zincblende silicon carbide, Al–Al defect pair (AlSi–AlSi), ground-state structure at each charge state q; HSE06 (remark: the pair may not be bound; not checked against measurements); (2-/-) thermodynamic transition level above the valence band edge 0.90 eV; dε(-1/-2)/dP, referenced to the VBM 3 meV/GPa; pressure coefficient of EC − ε(-1/-2) -5 meV/GPa
rhombohedral LaAlO3 (space group R-3c), Rh on La's site; HSE06 (remark: less sure for a partly filled d or f shell; r2SCAN misplaces the host's 4f levels; a charge may not be stable; the host's gap may be too narrow); (2+/3+) thermodynamic transition level above the valence band edge 0.14 eV; (2+/3+) thermodynamic transition level below the conduction band edge 5.34 eV; (3-/2-) thermodynamic transition level above the valence band edge 5.21 eV; (3-/2-) thermodynamic transition level below the conduction band edge 0.26 eV